First-principles data

1. AgBa2F12Ni3 [C2/m]: r2SCAN+U band gap pressure coefficient -136 meV/GPa, calculated derivative of the band gap with respect to ln V 6.36 eV, d ln μ/d ln V of the magnetic moment μ 0.04, bulk modulus of elasticity 46.8 GPa
2. La2P7Pd12 [P-3]: r2SCAN g(EF) 0.46 per eV per atom